{"compound": "Ca2Ir2GaAl", "space_group": "Ibam", "method": "r²SCAN", "occupation n_5d per Ir atom": 8.5, "barycentre of the filled part of the Ir 5d band referenced to the Fermi energy [eV]": -2.38, "occupation n_4s per Ga atom": 1.2, "barycentre of the filled part of the Ga 4s band referenced to the Fermi energy [eV]": -6.81, "occupation n_4p per Ga atom": 2.2, "barycentre of the filled part of the Ga 4p band referenced to the Fermi energy [eV]": -3.80}
{"compound": "rhombohedral RuSiP₃O₁₁", "space_group": "#167", "system": "99Ru Mössbauer spectrum", "method": "r²SCAN", "δIS (Ru, rel. to Ru metal) [mm/s]": -0.70, "Ru quadrupole coupling constant [mm/s]": 1.57, "electric field gradient Vzz at Ru [×10²¹ V/m²]": 20.3, "electric field gradient asymmetry η at the ruthenium nucleus": 0.00}
{"compound": "orthorhombic SnZrTe₃", "space_group": "#62", "method": "r2SCAN+rVV10", "occupation n_4d per Zr atom": 2.8, "occupied Zr 4d band center relative to the valence band maximum [eV]": -2.73, "occupation n_5s per Sn atom": 1.8, "occupied Sn 5s band center relative to the valence band maximum [eV]": -6.04, "occupation n_5p per Sn atom": 2.0, "occupation n_5s per Te atom": 1.8}
{"compound": "monoclinic CoFeGeSi", "space_group": "#4", "method": "HSE06", "calculated VBM–CBM gap [eV]": 0.00}
{"compound": "Ca2Ni3AlSi4", "space_group": "P-4m2", "method": "r²SCAN", "Ca 3d projected DOS at the Fermi level (states/eV per Ca atom)": 0.29, "Ni 3d projected DOS at the Fermi level (states/eV per Ni atom)": 0.44, "Al 3p projected DOS at the Fermi level (states/eV per Al atom)": 0.15, "Si 3p projected DOS at the Fermi level (states/eV per Si atom)": 0.37}
{"compound": "rhombohedral CoErH₆", "space_group": "#166", "method": "r²SCAN", "formation energy per atom [eV atom⁻¹]": -0.40}
{"compound": "tetragonal V₂PuCaO₈", "space_group": "#119", "method": "r2SCAN+U", "magnetization M [μB/atom]": 0.33}
{"compound": "tetragonal AlMn₂MgGe₂", "space_group": "#99", "method": "r²SCAN", "abs(CQ) for Mn [MHz]": 5.61, "highest-frequency Mn NQR line [MHz]": 1.60, "electric field gradient Vzz at Al [×10²¹ V/m²]": -2.17, "electric field gradient asymmetry η at the aluminum nucleus": 0.00, "abs(CQ) for Al [MHz]": 7.68, "highest-frequency Al NQR line [MHz]": 2.31}
{"compound": "rhombohedral GaFe₈Zr₃", "space_group": "#160", "method": "r²SCAN", "occupation n_4p per Ga atom": 2.6, "barycentre of the filled part of the Ga 4p band referenced to the Fermi energy [eV]": -3.26}
{"compound": "orthorhombic Ga₂PbS₄", "space_group": "#70", "method": "r²SCAN", "mean Pb Bader volume [Å3]": 24.7, "mean Ga Bader volume [Å3]": 12.4, "mean S Bader volume [Å3]": 28.3}
{"compound": "rhombohedral Rb₂CdSe₂O₆", "space_group": "#166", "method": "r²SCAN", "VB1–VB2 splitting [eV]": 0.13}
{"compound": "monoclinic Mo₂TaTi₆", "space_group": "#12", "method": "r²SCAN", "calculated VBM–CBM gap [eV]": 0.00}